Simulation summary

## Cu2GaAlSe4 in I-42m, Mg on Cu's site
r2SCAN with HSE06 band edges results
transition level above valence band (+1/0): 1.35 eV
transition level below conduction band (+1/0): 0.02 eV

## CaZnOS in P63mc, F on S's site
r2SCAN with HSE06 band edges results
remark: further charges may be stable
transition level above valence band (+1/-1): 2.50 eV
transition level below conduction band (+1/-1): 1.55 eV

## Cu2HgSnTe3S in Cm, neutral Cu vacancy, Cu-rich
r2SCAN+rVV10 results
defect formation energy: 0.37 eV

## (1 0 1)-oriented Zr2Sb surface in I4/mmm, No. 139, Zr-terminated, with Sb beneath
DFT (r2SCAN) results
work function: 3.28 eV

## Ni2V2O7 in P21/c, neutral Ni vacancy, site 4e at 0.3 0.11 0.18, Ni-rich
r2SCAN+U results
change of net moment: 0.0 μB

## Al2Ge2O7 in C2/c, No. 15, point defect Si_Al, growth conditions giving the lowest defect formation energy
r2SCAN with HSE06 band edges results
formation energy with Fermi level at valence band top (charge +1): -2.33 eV
formation energy with Fermi level at valence band top (charge -1): 7.65 eV

## (1 0 0)-oriented InAl4S7 surface in Pmn2_1, No. 31, AlS2-terminated, with AlS beneath, from the bulk band edges
DFT (r2SCAN) results
ionization energy: 6.27 eV

## BaSr3Ti4O12 in I4mm, (100) surface, ending in BaSr3O4 over Ti4O8, from the bulk band edges
DFT (r2SCAN) results
ionization energy: 3.53 eV

## (11-20)-oriented Cu3VTeS3 surface in R3m, No. 160, Cu-terminated, with S beneath
DFT (r2SCAN) results
empty surface states below conduction bottom: 0.18 eV
tensile surface stress averaged over directions: 0.2 N/m

## CuNb13O33 in C2/m, interstitial O
r2SCAN with HSE06 band edges results
remark: further charges may be stable; By its imaginary polar vibration the perfect crystal would distort at 0 K, and these numbers are for the undistorted form
transition level above valence band (0/-1): 0.23 eV
transition level below conduction band (0/-1): 1.74 eV
transition level above valence band (-1/-2): 1.51 eV
transition level below conduction band (-1/-2): 0.47 eV

## (2 1 0)-oriented rock-salt strontium monotelluride surface in Fm-3m, No. 225, SrTe-terminated, with SrTe beneath, from the bulk band edges
r2SCAN+rVV10 results
ionization energy: 4.73 eV

## stannite CuZn2GaSe4, point defect Cu_Zn, growth conditions giving the lowest defect formation energy
r2SCAN with HSE06 band edges results
remark: further charges may be stable
formation energy with Fermi level in mid gap: -0.01 eV

## Ba(O2)2 (barium superoxide) in P2_1/c, No. 14, (0 1 0) surface, O-terminated, with O and Ba beneath
DFT (r2SCAN) results
filled surface states above valence top: 0.16 eV
tensile surface stress averaged over directions: 0.4 N/m

## Cs(UO2)2(C2O4)2(OH)·H2O in P2_1/m, No. 11
DFT (r2SCAN) results
nearest neighbours (H–O): 0.97 Å
nearest neighbours (C–O): 1.25 Å
nearest neighbours (U–O): 1.78 Å
nearest neighbours (Cs–O): 3.11 Å

## Y2OS2 in P21/c
r2SCAN with HSE06 band edges results
p type limit above valence band: 0.18 eV
n type limit below conduction band: -0.15 eV

## α-Ta2C in P-3m1, dilute P solute
DFT (r2SCAN) results
remark: it replaces C; with a chemical potential of -2.09 eV for the replaced atom
heat of solution from its element: -0.08 eV

## (1 1 1)-oriented ZrPt surface in Pm-3m, No. 221, Zr-terminated, with Pt beneath
DFT (r2SCAN) results
work function: 3.20 eV

## (1 1 1)-oriented Cu3Al surface in P4/mmm, No. 123, Cu3Al-terminated, with Cu3Al beneath
DFT (r2SCAN) results
outer atoms move out from slab middle (Cu): -0.03 Å
outer atoms move out from slab middle (Al): 0.12 Å

## Sc4Ir2Cu in R-3m, (01-12) surface, ending in 2 Sc over 2 Ir
DFT (r2SCAN) results
work function: 2.87 eV

## NiPt3Si4 in P2_1/m, No. 11, neutral point defect v_Pt, Wyckoff position 2e at (1.0, 0.25, 0.84), Pt-rich limit
DFT (r2SCAN) results
unrelaxed formation energy: 2.58 eV
change of net moment: 0.0 μB

## orthorhombic Y2Mo3O12 in Pbcn, (011) surface, ending in O (out of 3 O) over O, MoO, O, O, O, 2 O (out of 3 O) and O
DFT (r2SCAN) results
surface energy: 0.59 J/m2

## hexagonal gadolinium indate, neutral point defect v_Gd, 2a site (0, 0, 0), Gd-rich conditions
DFT (r2SCAN) results
unrelaxed formation energy: 15.70 eV
change of net moment: 6 μB

## TiCu3 in Pmmn, (100) surface, ending in TiCu3 over TiCu3
DFT (r2SCAN) results
tensile surface stress averaged over directions: 2.0 N/m

## (0001)-oriented delta′-niobium(III) nitride surface in P6_3/mmc, No. 194, terminated by a half-occupied layer of Nb, with N beneath
DFT (r2SCAN) results
tensile surface stress averaged over directions: -2.6 N/m